Ga2FeMn (P4/mmm); r²SCAN+rVV10; total magnetic moment per atom 0.00 μ_B/atom
AlSr3Sb3 (Cmce), (100) facet; r²SCAN+rVV10; specific surface energy 0.49 J/m^2
Ga2Y (P6/mmm), (11-22) facet; DFT (r2SCAN); specific surface energy 1.25 J/m^2
CuNbSi (P4/nmm), (112) facet; DFT (r2SCAN); specific surface energy 2.26 J/m^2
Ga2Sr3O6 (I4/mmm); DFT (r2SCAN); largest eigenvalue of κ_lat (r2SCAN, phonon BTE, T = 300 K) 6.21 W m⁻¹ K⁻¹
Nb3P2 (Pnma); r²SCAN+rVV10; unscreened plasma frequency along a 3.01 eV; b-axis plasma energy ħω_p 3.08 eV; plasma frequency for light polarized along c 2.98 eV; largest principal value of the plasma frequency tensor 3.08 eV
Hf3ScN4 (Cmmm), element: Sc; r²SCAN, harmonic; min ω_opt(Γ) (r2SCAN, < 0 if imaginary) 120 cm⁻¹; r2SCAN maximum zone-center phonon frequency without the nonanalytic correction 540 cm⁻¹; r2SCAN frequency of the softest cell-doubling mode (imaginary shown as negative) 96 cm⁻¹; r²SCAN minimum phonon frequency (negative if imaginary, otherwise set to 0) 0 cm⁻¹; phonon cutoff frequency from r2SCAN 540 cm⁻¹; mean vibrational frequency from the r²SCAN functional 336 cm⁻¹
Cd5Ca2 (Ibam); DFT (r2SCAN); E_form -0.29 eV atom⁻¹
CdCu2GeTe2S2 (C2); Boltzmann equation in r²SCAN+rVV10; wave-like tunneling fraction of the lattice thermal conductivity at 300 K from the Boltzmann transport equation with r2SCAN 1.94 %; κL,max/κL,min at 300 K (r2SCAN, BTE) 1.18; 300 K lattice thermal conductivity (LTC) in the lowest-κ direction from r2SCAN Boltzmann transport calculations 3.60 W m⁻¹ K⁻¹; r2SCAN Boltzmann-equation mean phonon linewidth relative to frequency at 300 K 2.14 %; average lattice thermal conductivity at 300 K (r2SCAN+rVV10) 3.99 W m⁻¹ K⁻¹
AuGdTe2 (P-421m); DFT (r2SCAN); E_form -1.00 eV atom⁻¹
TbSbO4 (P-1); hybrid DFT (HSE06); density 7.60 g cm⁻³; energy relative to the most stable decomposition products -72 meV/atom
AlHf3O (Cmcm); the Boltzmann equation for a metal (r²SCAN, scaled by Ziman's formula, with PBEsol's spin-orbit correction); r2SCAN Ziman electron-phonon resistivity at 77 K, SOC-corrected where applicable 7.00 micro-ohm cm
AuCu4Th (F-43m); DFT (r2SCAN); density 12.10 g cm⁻³; energy relative to the most stable decomposition products -8 meV/atom; atomisation energy per atom 4.44 eV atom⁻¹; N(EF) 0.51 per eV per atom
AlY3Se6 (Cmc21); r²SCAN+rVV10; density 4.94 g cm⁻³; energy relative to the most stable decomposition products 4 meV/atom; atomisation energy per atom 5.18 eV atom⁻¹
Sb4AsTe7 (P-3m1); r²SCAN+rVV10; total magnetic moment per atom 0.00 μ_B/atom
In2AlSb3 (I-4m2); DFT (r2SCAN); shear modulus 25 GPa; Young modulus 65 GPa
Bi2O2S (I4/mmm); DD-r²SCANH with spin-orbit coupling; calculated band-gap energy 1.41 eV
HfBa2O4 (I4/mmm), temperature: 300, mass of: Ba, mass: 40.0; Boltzmann equation in r²SCAN, with Ba's mass set to 40; off-diagonal share of the phonon thermal conductivity at 300 K from r2SCAN Boltzmann transport with one atomic species assigned a different mass 6.16 %; r2SCAN BTE 4ph share of heat-carrying phonon scattering at T = 300 K with mass substitution on one element 13.1 %; Λ50 at 300 K (phonon BTE, r2SCAN, mass of one element changed) 24.6 nm; lattice thermal conductivity along the a axis at 300 K from the Boltzmann transport equation in r2SCAN with the atomic mass of one element changed 6.63 W m⁻¹ K⁻¹; r2SCAN lattice thermal conductivity κ_lat in the b direction at 300 K from the Boltzmann transport equation with one element's mass altered 6.63 W m⁻¹ K⁻¹; r²SCAN Boltzmann transport lattice thermal conductivity κ_lat along c at 300 K with an artificial mass for one element 4.49 W m⁻¹ K⁻¹
Tm4ZrN5 (I4/m); DFT (r2SCAN); density 10.51 g cm⁻³; energy relative to the most stable decomposition products 1 meV/atom; N(EF) 0.14 per eV per atom
WSc3O7 (C2221); r²SCAN+U; calculated band-gap energy 1.74 eV
Nb3Sr2RbO10 (P4/mmm); DFT (r2SCAN); total magnetic moment per atom 0.00 μ_B/atom
Zr3Si (P42/n); r²SCAN, from the Fermi surface; mean plasma energy ħω_p 1.50 eV
pyrochlore V2Y2O7; DFT (r2SCAN); average volume per atom 11.3 A^3/atom
ZnCN2 (I-42d); Boltzmann equation in the hybrid HSE06; ratio of coherences' conductivity κC to total lattice thermal conductivity at 300 K (Boltzmann equation, HSE06) 3.89 %; ratio of largest to smallest principal lattice thermal conductivity at 300 K from the phonon Boltzmann equation at the HSE06 level 1.11; HSE06 Boltzmann-transport lattice thermal conductivity κl along the poorest-conducting direction at 300 K 7.63 W m⁻¹ K⁻¹; mean relative phonon linewidth at 300 K (BTE, HSE06) 1.94 %; orientationally averaged κph at T = 300 K from the BTE with HSE06 force constants 7.90 W m⁻¹ K⁻¹; average lattice thermal conductivity at 300 K for a grain size of 20 nm (HSE06) 2.68 W m⁻¹ K⁻¹